{"compound": "CH₂C* + O* → CHC* + OH* on Rh(211)", "method": "RPBE//rev-vdW-DF2", "activation barrier from the separately adsorbed reactants [eV]": 1.26}
{"compound": "the coincidence interface of Ir(111) with Si-terminated 3C-SiC(111)", "system": "matched at 4:3 surface cells, rotated by 30°, SiC strained by 1.9% and 1.9%", "method": "r2SCAN", "remark": "an idealized interface", "shortest Ir-C distance across the interface [Å]": 2.82, "shortest Ir-Si distance across the interface [Å]": 2.41}
{"compound": "gas-phase dissociation Ru(allyl)Br(CO)2 → Ru(allyl)(CO)2 + Br", "method": "B2GP-PLYP-D3(BJ)//ωB97X-D3(BJ)", "remark": "not checked against measurements", "bond dissociation energy at 0 K [eV]": 2.69}
{"compound": "amorphous Ga-Zn oxide (Ga:Zn = 1:5)", "system": "O atom (bonded to 1 Ga and 3 Zn; 2.84 Å from the defect) at an O vacancy holding two H (charge 0; as two H on metals; the missing O was bonded to 2 Ga and 1 Zn; nearest metals Ga at 1.7 Å, Zn at 1.9 Å, Ga at 2.9 Å, Zn at 3.4 Å and Zn at 3.6 Å)", "method": "r2SCAN", "remark": "not checked against measurements; a learned potential made the glass; includes a lasting rearrangement of the glass; with the core hole its sign may differ", "initial-state O 1s binding-energy shift (relative to its element's mean in the defect-free film) [eV]": -0.20, "initial-state O 1s binding-energy shift (relative to the same atom without the defect) [eV]": -0.25}